Formula & Case & Theory & Remark & Quadrupole coupling C_Q of ¹⁷O [MHz] \\
\hline
amorphous oxide of In and Zn in the atomic ratio 1:5 & O atom (bonded to 1 In and 3 Zn; 3.10 Å from the defect) at an O vacancy (charge +2; the missing O was bonded to 2 In and 2 Zn; nearest metals In at 2.2 Å, Zn at 2.2 Å, In at 2.4 Å, Zn at 2.5 Å and Zn at 3.2 Å) & HSE06 on r²SCAN geometries & such values missed their lab check; a learned potential made the glass; the structure isn't a minimum in HSE06 & -3.33 \\